Formula & Theory & Remark & Energy of the substitutional Re above the most stable state of Re there [eV] & Energy of the Re interstitial or interstitialcy above the most stable state of Re there [eV] \\
\hline
Re diffusing along a symmetric Σ5 (210)[001] tilt boundary in BCC molybdenum & RPBE & the same calculation in r2SCAN missed its lab check & 0.00 & 1.70 \\